With WC, we obtain for ordered Hg0.6Zn0.4Te (space group R-3m, #166) (remark: doubtful: the k-mesh, or the interpolation on it, may be too coarse) an average DOS within approximately ±0.2 eV of the Fermi level of 0.478 states/eV per atom.
Calculations on B8 AlP with MS2 yield an average DOS within approximately ±0.2 eV of the Fermi level of 0.124 states/eV per atom.
With r2SCAN, we obtain for Ta6Mo (space group I4/mmm, #139) (-1.5% biaxial strain in the (110) plane) an average DOS within approximately ±0.2 eV of the Fermi level of 1.117 states/eV per atom, a strain energy of 7.103 meV/atom and a mean biaxial stress (tension positive) of -4.388 GPa.
Calculations on Zr2Pt3 (space group I4/mmm, #139) with SCAN+rVV10 yield an average DOS within approximately ±0.2 eV of the Fermi level of 0.459 states/eV per atom.